First-principles data

formula, system, method, remark, result
α-cristobalite SiO2(101) surface with 2.4 trimethylsiloxy and 2.4 OH groups per nm², "band of the rock of CH3 bonded to Si (mixed with the Si-C stretch of CH3 bonded to Si; the 3rd highest in wavenumber of 3 such; one mode per cell) at the reacting site before the step O-H* + HfCl4 → O-HfCl3* + HCl, 1.6 nm² cell", DFT-PBEsol, such values missed their lab check in r2SCAN+rVV10; one of several forms of this termination, harm. freq. 672 cm⁻¹
a shorted capacitor of tetragonal (P4mm) KNbO3 (001) between V(001) electrodes, "16 cation planes thick, ending in NbO2 below and KO above, bcc V strained to fit the film, abrupt single-domain model, polarized away from the top interface, planes counted from the interface that the polarization points away from", r2SCAN+rVV10, not checked against measurements; the electrode is strained by up to 5.8%, average cation charge from Bader analysis in cation layer 1 0.78 e; average cation charge from Bader analysis in cation layer 2 2.78 e; average cation charge from Bader analysis in cation layer 3 0.83 e; average cation charge from Bader analysis in cation layer 4 2.82 e; average cation charge from Bader analysis in cation layer 5 0.83 e; average cation charge from Bader analysis in cation layer 6 2.83 e
dissociation of adsorbed CH3CH into CH2CH* and H* on Al-terminated NiAl(100), -, harmonic transition-state theory on rev-vdW-DF2, this method missed its lab check on barriers, "log10 k_fwd (s⁻¹) at 200 °C 3.9; log10 k_fwd (s⁻¹) at 300 °C 5.5; log10 k_fwd (s⁻¹) at 400 °C 6.6; log10 k_b (s⁻¹ per site, unit coverages) at 300 °C 3.1"
interstitial H near the interface of amorphous La2O3 on amorphous SiO2, "1.6 Å into the amorphous La2O3 from interface 2, bonded to 1 La + 1 O at charge +1, bonded to 3 La at charge -1, Fermi level at the VBM of amorphous La2O3, against H2 molecules", hybrid DFT (HSE06), "one site in one model; the H stays a proton, with its electrons on the stack's own atoms; not checked against measurements", E_f (q = 0) 0.79 eV
c-indium(III) oxide, "N substitutional on O, net spin 1 μB at charge 0 and 0 μB at charge -1", HSE06 + one-dimensional multiphonon theory, "the host also self-traps holes; other routes probably dominate; such values missed their lab check badly, and real capture can be far faster", "direct NMP hole capture cross section, 300 K, charge state -1 1.2e-17 cm²; direct NMP hole capture cross section, 150 K, charge state -1 6.3e-18 cm²; direct NMP hole capture cross section, 450 K, charge state -1 3e-17 cm²; direct multiphonon hole capture coefficient at 300 K for the defect in charge state -1 6e-11 cm³/s; thermal activation energy of σ_p near 300 K, hole capture by the defect in charge state -1 0.05 eV"
Ca atom inserted into amorphous Al3O3N, "charge 0, mean over cells' lowest sites", PBEsol on r2SCAN geometries, not checked against measurements; a learned potential made the glass, E_sol (ref. bulk Ca) -0.20 eV; solution energy with a gas-phase Ca atom as reference -2.30 eV
"zinc blende ZnO doped with In on 12.5% of cation sites, charge-compensated by cation vacancies on 6.25% of cation sites", "stress-free, one quasi-random Zn39In6O48 cell", HSE06 on r2SCAN+rVV10 geometries, not checked against measurements, "valence band edge relative to the wurtzite VBM, with levels aligned at the anions 0.07 eV; conduction band edge position relative to the wurtzite conduction band edge, aligned at the anions -0.19 eV"
amorphous phase of In-Ga-Zn-O with 1:1:2 cation stoichiometry, "O atom (neighbours Ga at 1.85 Å (which has 4 O), Zn at 1.99 Å (3 O), Zn at 2.07 Å (3 O), Zn at 2.10 Å (4 O); 2.45 Å from the defect) at an O vacancy (charge 0; the missing O was bonded to 1 Ga and 3 Zn; nearest metals Ga at 1.4 Å, Zn at 1.7 Å, Zn at 1.7 Å, Zn at 2.3 Å and Zn at 3.3 Å)", r2SCAN with half a core hole, such values missed their lab check; a learned potential made the glass, O K-edge onset energy relative to that of the same atom in the defect-free cell -0.43 eV; shift of the intensity-weighted mean energy of the O K-edge absorption vs. the same atom with the defect absent -0.29 eV